{"formula": "Co₉Ga₈Sn₂", "sg": "P4/mmm, No. 123", "xc": "r2SCAN", "volumetric mass density [g cm⁻³]": 9.05, "cohesive energy (E_coh) [eV atom⁻¹]": 3.89, "total density of states (TDOS) at EF [per eV per atom]": 0.297}
{"formula": "Re₅RuN₂", "sg": "Pmm2, No. 25", "xc": "r2SCAN", "bulk modulus K [GPa]": 407}